First-principles data

formula & system & method & remark & intensity-weighted ⟨ν̃_harm⟩ [cm⁻¹] & harmonic wavenumber after deuteration (H → D) [cm⁻¹] \\
\hline
H-terminated Si(001)-(2×1) & band of the bend of SiH bonded to three Si (4 modes per cell) at the reacting site after the step H* + H* → H2(g) (with one atom from each of two neighbouring top atoms that aren't dimerised (SiH-H and SiH-H); each site atom also has an outer H), 2.4 nm² per periodic cell & r2SCAN+rVV10 & the product may have lower forms & 628 & 462 \\